Simulation summary

With HSE, we obtain for gallium on the manganese site in MnTe2 [P-3m1] (1 in 9) an electronic DOS in a window of about ±0.4 eV centered on the Fermi energy of 0.355 states/eV per atom, a spin polarization near the Fermi level of 55.05 %, a total magnetic moment per cell of 24.25 Bohr magnetons and a maximum local spin moment of 4.071 Bohr magnetons. With GGA-PBEsol, we obtain for arsenic on the phosphorus site in B2Mo5P [Fmmm] (1 in 4) an energy of substitution of 1.24 eV.